C on Si's site near the interface of SiO2 on the polar faces of 4H-SiC (model 3), 5.1 Å into the amorphous SiO2 from interface 1, the Si face, (0001), of 4H-SiC against SiO2, at a site bonded to 4 O, Fermi level at the VBM of 4H-SiC, against graphite and Si by DFT-r2SCAN (remark: one site in one model; includes a wider rearrangement of the stack; its depth differs with its charge; not checked against measurements) -> formation energy (charge -2) 13.82 eV
SiH2I adsorbed on Si-terminated MnP-structured RhSi(011) (b < a < c) precovered with 12.6 Si nm⁻², slab area 1.58 × 10⁻¹⁴ cm² per cell by r²SCAN+rVV10//rev-vdW-DF2 (remark: the same calculation in rev-vdW-DF2 missed its lab check on clean surfaces; the search may have missed a lower arrangement of the layer) -> formation energy (against SiH4(g), HI(g) and H2(g)) -1.66 eV, change in adsorption energy from the clean surface (positive if weaker) 0.82 eV
adsorbed CH2CH2OH on the iridium (111) surface already bearing 1.9 methylcyclopentadienyl groups per square nanometer, slab area 1.61 × 10⁻¹⁴ cm² per cell by optB88-vdW//rev-vdW-DF2 (remark: the same calculation in rev-vdW-DF2 missed its lab check on clean surfaces) -> formation energy (against CH4(g), H2O(g) and H2(g)) 1.28 eV
Al(CH3CH(CH2)CH3)3Cl adsorbed on Al-terminated D023-ZrAl3(110) by r²SCAN+rVV10//rev-vdW-DF2 (remark: the same calculation in rev-vdW-DF2 missed its lab check) -> formation energy (against Al(s), CH4(g), HCl(g) and H2(g)) 5.79 eV